Crystal, Symmetry, System, Method, Remark, Result
alpha-aluminum oxide, -, "magnesium at the aluminum position, at the chemical-potential limit giving the lowest formation energy, Δμ(Mg) = -5.14 eV, Δμ(Al) = -6.62 eV (elemental references)", r²SCAN with HSE06 band edges, not checked against measurements, defect formation energy of the +1 charge state for EF at the valence band edge 2.59 eV; defect formation energy of the -1 charge state for EF at the valence band edge 3.68 eV; E_form (EF at midgap) -0.38 eV
rock-salt MgO with 1 Be for Mg in 16 formula units, -, "(001) film at +1% biaxial strain, space group Cm, pseudocubic axes a ≤ b, single domain at 0 K and fixed strain", DFT (LDA), "not checked against measurements; r2SCAN+rVV10 missed a lab check of how strain shifts anatase's soft mode; r2SCAN+rVV10 misses the rise in permittivity seen in real (Be,Mg)O films", induced OOP polarization at 1 MV/cm (dielectrically softer sense) 0.74 μC/cm2; out-of-plane Wst at 1 MV/cm (softer field polarity) 0.37 J/cm³
amorphous HfO2 with 6.7 OH per nm², -, "reaction O-H* + Zr(NMe2)4 → O-Zr(NMe2)3* + HNMe2 (Zr(NMe2)4 = tetrakis(dimethylamido)zirconium), 1.19 nm² cell", ωB97M-V//r²SCAN+rVV10, not checked against measurements; one patch of a glass that a learned potential made, "E(adsorbed products) − E(separated reactants) -2.15 eV; reaction energy from the separated reactants to the separated products -0.93 eV; annealed-surface reaction energy, separated reactants to separated products -2.17 eV; gaseous product desorption energy 1.22 eV"
amorphous In-Ga-Zn oxide (In:Ga:Zn = 5:1:3), -, "O atom (bonded to 2 In and 1 Ga; 1.72 Å from the defect) at interstitial H (charge -1; as a hydroxyl; nearest metals Zn at 2.4 Å, In at 2.5 Å, In at 2.6 Å, In at 2.9 Å and In at 3.1 Å)", DFT-r2SCAN, "such values missed their lab check; a learned potential made the glass; it may ionize in a larger cell; metals trap two of the electrons, and in HSE06 such forms are almost never as stable as charge +1; includes a lasting rearrangement of the glass", NQCC C_Q for ¹⁷O 3.69 MHz; quadrupolar asymmetry parameter ηQ 0.72
amorphous SiO2 with 4.1 OH per nm², -, "reaction Mo(cht)(CO)3 → Mo(cht)(CO)2* + CO (Mo(cht)(CO)3 = tricarbonyl(cycloheptatriene)molybdenum) at a full inhibitor layer of bis(dimethylamino)dimethylsilane (bound by SiMe2(NMe2)2 + H* → SiC4H12N* + C2H7N; 2.1 per nm²), less one molecule per cell,, 1.45 nm² cell, gas at 10 Pa", transition-state theory on ωB97M-V//r²SCAN+rVV10, not checked against measurements; one patch of a glass that a learned potential made; the reference layer relaxed to a lower form; the separated products may be too high; the slab has a lower form; with estimated vibrations, Arrhenius activation energy for desorption of the gaseous product at 250 °C 0.45 eV; log10 k in s⁻¹ for the product desorption step at 250 °C 9.2
InGaZnO₄ in a low-density amorphous state at 5.24 g/cm³, -, "O atom (bonded to 1 In, 1 Ga and 1 Zn; 4.00 Å from the defect) at interstitial H (charge -1; as a hydroxyl; nearest metals Zn at 2.4 Å, Zn at 2.4 Å, Ga at 2.7 Å, In at 3.0 Å and Zn at 3.4 Å)", DFT-r2SCAN, "such values missed their lab check; a learned potential made the glass; metals trap two of the electrons, and in HSE06 such forms are almost never as stable as charge +1; includes a lasting rearrangement of the glass", NQCC C_Q for ¹⁷O 6.00 MHz; quadrupolar asymmetry parameter ηQ 0.23
H_i near the m-HfO₂(001)/a-SiO₂ interface, -, "host a-SiO₂, depth from interface 1: 1.5 Å, bonded neighbors: 1 O at q = +1, 1 Si at q = -1", TASK, one site in one model; the same calculation in HSE06 missed its lab check, CTL (+1/-1) relative to the m-HfO₂ VBM 3.51 eV
aqueous cleavage of the Si-O bond of Si(OSi(OH)3)F2-OSi(OH)3 (a cluster model of SiO2) by F⁻, -, "with 3 extra explicit water molecules and 1 M etchant, via an associative route", PBE0-D3(BJ)/SMD//B3LYP-D4, this method missed its lab check, "complexation free energy at 25 °C (reactant complex minus separated reactants) -15.2 kJ mol⁻¹; ΔG_TS1 relative to the sum of the isolated reactants (Si–F bond making, T = 25 °C) 5.0 kJ mol⁻¹; relative Gibbs energy of intermediate 1 (adduct, 25 °C, separated reactants = 0) -14.7 kJ mol⁻¹; ΔG of TS2 vs. separated reactants (Si–O formation, 25 °C) 19.5 kJ mol⁻¹; relative Gibbs energy of the adduct INT2 (25 °C, separated reactants as zero) 13.5 kJ mol⁻¹; TS3 Gibbs energy vs. free reactants (2 H transfers, 25 °C) 39.4 kJ mol⁻¹"
single Cu atom on free-standing monolayer 1H-WSe₂ with a single W vacancy, -, -, r²SCAN+rVV10, not checked against measurements; assumes that the spin changes freely; leaving the opening costs more, "through-layer migration barrier for an atom landing on the upper face, relative to its landing site 0.17 eV; through-sheet diffusion barrier from below, starting at the landing site 0.17 eV"
product complex of the gas-phase silylation IrCp(CO)2 + SiH4 → Ir(SiH3)(CO)2 + CpH, -, singlet spin state, PW6B95-D3(BJ)//ωB97X-D3(BJ), not checked against measurements, ΔH(298 K) relative to separated reactants -18.2 kJ mol⁻¹
(2×2) phase of fcc-site O on Ir(111) at 1/4 ML coverage, -, "O atom (in C4O4W; bonded to C; O-C 1.17 Å) of reacted W(CO)6 (split into C4O4W (on Ir and O) and 2 × CO (on Ir)), coverage 0.98 × 10¹⁴ cm⁻²", r²SCAN+rVV10, other products may be lower, height h above the top non-H atom of the adsorbate-free slab 1.7 Å
bare Cu(100) substrate, -, "ordered monolayer of the sulfonic acid C18H38O3S (R-SO3H → RSO3* + ½ H2, R = octadecyl)", BEEF-vdW on rev-vdW-DF2 geometries, this kind of calculation missed its lab check, "packing density with the lowest energy per molecule among 3.94, 4.51 and 5.26 4.51 molecules/nm²"
amorphous indium gallium zinc oxide with an atomic ratio of In:Ga:Zn = 2:1:2, -, "O atom (bonded to 3 In and 1 Zn; 2.86 Å from the defect) at interstitial H (charge -1; as H on metal; nearest metals Zn at 1.8 Å, In at 1.8 Å, Zn at 3.0 Å, Ga at 3.0 Å and In at 3.0 Å)", LAK on r²SCAN geometries, such values missed their lab check; a learned potential made the glass; usually not the lowest form at this charge; includes a lasting rearrangement of the glass, NQCC C_Q for ¹⁷O 1.12 MHz
clean Si(001)-(2×1) capped with a single atomic layer of Ge, -, "reaction Al (second layer) + Ge (top layer) → Al (top layer) + Ge (second layer) (direct exchange between the top two layers; the two bonded atoms swap places directly, with no adatom or vacancy to help), surface supercell of 2.36 nm²", rev-vdW-DF2//r²SCAN+rVV10, not checked against measurements, activation barrier relative to an intermediate 0.92 eV; reverse activation barrier Ea(rev) 1.37 eV
alpha-NbPd₃, -, -, r²SCAN + spin-orbit coupling + Boltzmann transport, the same calculation in r2SCAN missed its lab check, "a-axis phonon-limited resistivity at 295 K 11.2 μΩ-cm; phonon-limited electrical resistivity along c at 295 K 19.9 μΩ-cm; phonon-limited electrical resistivity at 295 K, averaged over directions 13.1 μΩ-cm"
4H-SiC, P63mc, "B on C's site next to O on C's site, 4H polytype, charge 0, spin 1/2, on the hexagonal site of C and the quasi-cubic site of C, about Cs symmetry, nucleus: C with 4 Si at 1.87 to 1.89 Å, 4.62 Å from the atom with the most spin", DD-PBE0 on HSE06 geometries, -, "¹³C isotropic hyperfine parameter a_iso 16.4 MHz; dipolar part of the ¹³C hyperfine interaction, (A∥ − A_iso)/2 1.73 MHz; spin density integrated over the atom's Voronoi cell 0.018 electrons"
"Ti-site co-substituted SrTiO₃ perovskite (1 In + 1 Nb, 4-f.u. cell)", -, "lowest-energy configuration found, zero stress, space group P1, pseudocubic axes with a ≤ b ≤ c", PBEsol on r²SCAN+rVV10 geometries, not checked against measurements, average Born effective charge of Sr along the a axis 2.51 e; average Born effective charge of Sr along the b axis 2.53 e; Born effective charge along c averaged over all Sr ions 2.61 e; average Born effective charge of Ti along the a axis 6.46 e; average Born effective charge of Ti along the b axis 6.48 e; Born effective charge along c averaged over all Ti ions 6.09 e
"NH₂/OH/NH-terminated amorphous Si₂N₂O (1.7, 3.4 and 3.4 groups/nm², respectively)", -, "reaction O-H* + SiH3Cl → O-SiH3* + HCl, supercell area of 1.18 nm²", r²SCAN+rVV10, not checked against measurements; its edge-sharing tetrahedra may be unusually reactive; one patch of a glass that a learned potential made; the slab has a lower form, E(adsorbed products) − E(separated reactants) -0.39 eV; reaction energy from the separated reactants to the separated products -0.22 eV; gaseous product desorption energy 0.17 eV
"Si:HfO₂ in the non-polar Pbcn phase, 6.25% Si on cation sites", -, "0 GPa, Hf₃₀Si₂O₆₄ quasirandom supercell, single configuration", DFT-r2SCAN, not checked against measurements, total energy difference with respect to the polar Pca2_1 polymorph -7.1 meV per formula unit
A-lanthana, -, "nitrogen at the oxygen position, charge -1, on the O site with 4 La at 2.37 to 2.45 Å, atom: O with 6 La at 2.65 to 2.81 Å and 1 N at 3.24 Å, 3.2 Å from the defect", PBEsol ΔSCF on r²SCAN geometries, such values missed their lab check, O 1s binding energy shift with respect to the corresponding site in the pristine bulk -0.13 eV; O 1s core-level binding energy shift relative to the average over O sites in the perfect crystal -0.38 eV
"F-substituted SnO₂ (P42/mnm, O-site dopant fraction x = 3.12%, N_F = 1.7×10²¹ cm⁻³)", -, "periodically repeated neutral dopants, lattice constants fixed at the undoped r2SCAN values, no SOC", TASK on r²SCAN geometries, the same calculation in HSE06 missed its lab check, "Drude effective mass in the c direction of the dopant-free host with the same number of electrons in rigid bands 0.406 mₑ; free-carrier optical mass for light polarized perpendicular to c (rigid-band host, equal electron concentration) 0.490 mₑ"
gas-phase DEA reaction InH₂Br + e⁻ → InHBr + H⁻, -, -, PBE0-D3(BJ)//ωB97X-D3(BJ), not checked against measurements, reaction threshold energy from thermochemistry at 0 K 2.18 eV
additional H adatom on Rh(211) already carrying 15.0 H atoms/nm², -, A = 1.07 nm², rev-vdW-DF2, -, "Bader net charge Q_ads -0.11 e; work function change upon adsorption, ΔΦ -0.02 eV; highest harmonic vibrational frequency of the adsorbate 1143 cm^-1"
RuAl (ruthenium aluminide), #221, "sheared along [11̄1] on (110), cell otherwise free to relax", DFT-r2SCAN, past the first instability in r2SCAN, d_min(Ru–Ru) at peak stress (neighbor pairs of the unstrained lattice) 2.78 Å; max. Ru-Ru interatomic distance at max. stress (zero-strain neighbor list) 3.37 Å; d_min(Al–Al) at peak stress (neighbor pairs of the unstrained lattice) 2.78 Å; max. Al-Al interatomic distance at max. stress (zero-strain neighbor list) 3.37 Å; shortest Ru–Al bond length at peak stress among bonds present in the unstrained crystal 2.53 Å; largest separation of initially neighbouring ruthenium and aluminum atoms at the highest stress reached 2.83 Å
porous OSG (SiCOH) with CH3/Si = 2/3 (Si₂₇C₁₈O₄₅H₅₄ cell), -, "one Kr atom, closest guest–host pair Kr···H at 2.78 Å, in one cell's bottleneck centred 2.69 Å from the nearest atom of the glass without the guest", r²SCAN on r²SCAN+rVV10 geometries, not checked against measurements; the glass is a bond-switching model, "activation energy for permeation, from the gas phase to the top of the easiest path through the glass 0.06 eV; percolation barrier for diffusion through the glass, measured from the deepest site 0.13 eV"
gaseous TiCpCl2, -, name: dichloro(cyclopentadienyl)titanium, ωB97M-V//ωB97X-D3(BJ), -, Ti 3d contribution to the hole orbital after ionisation without geometry relaxation 84 %; Ti 4s contribution to the hole orbital after ionisation without geometry relaxation 6 %; proportion of the orbital vacated on vertical ionisation lying outside the occupied shells of the free atoms 5 %; hole-orbital RMS radius (vertical ionisation) 1.2 Å
"H adsorbed on clean InP(110), coverage 4.1 nm⁻²", -, "removal of one surface atom as InH3(g), cell area 1.47 nm²", rev-vdW-DF2//r²SCAN+rVV10, not checked against measurements; an upper bound, "removal energy of the most easily removed site found, with surface species providing any ligands 4.88 eV"
an adlayer of Cp on Si-terminated PtSi(011) (axes b < a < c), -, 1.58 nm² cell, optB88-vdW//rev-vdW-DF2, not checked against measurements, "E_f per adsorbate at 5.1 nm⁻² (average, referenced to CH₄(g) and H₂(g)) 5.07 eV"
wurtzite GaN carrying Mg on the cation sublattice at 4.17% site occupancy and O on the anion sublattice at 4.17% site occupancy, -, "0 GPa, Ga₄₆Mg₂N₄₆O₂ quasirandom supercell, single configuration", r²SCAN+rVV10, -, Ga effective coordination number 4.0; mean bond length of gallium atoms 1.943 Å; Mg effective coordination number 4.0; mean bond length of magnesium atoms 2.025 Å; N effective coordination number 4.0; mean bond length of nitrogen atoms 1.943 Å
bixbyite indium(III) oxide, #206, ruthenium interstitial, r²SCAN with HSE06 band edges, a lower state may be missing; an unsure finite-size correction, "zero-phonon line energy E_ZPL for capture of a hole by the defect with charge +2 1.52 eV; lattice relaxation energy for hole capture by the +2 charge state 0.64 eV; ⟨ħω⟩ (h⁺ capture, initial q = +2) 53 meV; lower bound on the electron–phonon coupling strength (Huang–Rhys S) for hole capture at defect charge +2 11.9; classical energy barrier for hole capture by multiphonon emission at charge +2 0.30 eV; 300 K emission peak width (FWHM) for capture of a VBM hole by the +2 charge state 0.49 eV"
amorphous Si₃N₄ with 4.3×10¹⁴ cm⁻² NH₂ and 4.3×10¹⁴ cm⁻² NH, -, "reaction CF3C2H4SH → C3H4F3S* + H* (by S-H scission, opening one of the surface's Si-N bonds), 1.16 nm² slab cell, gas phase at 10 Pa", transition-state theory on rev-vdW-DF2//r²SCAN+rVV10, this method missed its lab check on sticking probabilities; its edge-sharing tetrahedra may be unusually reactive; one patch of a glass that a learned potential made; the slab has a lower form; with estimated vibrations, "log10 of the surface reaction rate constant relative to the adsorbed state, k in s⁻¹, T = 250 °C 5.2"
SiH₃N(CH₃)₂/Mo(111) adsorption system, -, -, rev-vdW-DF2, "this method missed its lab check; some starts fell apart, so it may be short-lived", "adsorption energy E_ads (negative = bound) -2.28 eV; formation energy ΔEf with respect to gaseous CH₄, NH₃, SiH₄ and H₂ -0.66 eV"